{"compound": "titanium diboride (TiB₂)", "space_group": "P6/mmm", "system": "AlB2-type structure, in shear on (0001) along [1-100], other stresses relaxed", "method": "DFT-r2SCAN", "strain energy (at 21% shear strain) [meV/atom]": 270.0, "strain energy (at 24.5% shear strain) [meV/atom]": 350.8, "strain energy (at 28% shear strain) [meV/atom]": 435.4, "strain energy (at 31.5% shear strain) [meV/atom]": 522.1, "strain energy (at 35% shear strain) [meV/atom]": 607.4}
{"compound": "EtSH adsorbed on fluorinated wurtzite ZnO(0001), with 5.6 bridging F per nm²", "system": "coverage 0.92 per nm², intact", "method": "r2SCAN+rVV10", "remark": "not checked against measurements; the slab has an unscreened polarization field; a bond of the surface opens", "adsorption energy (negative if bound) [eV]": -1.19}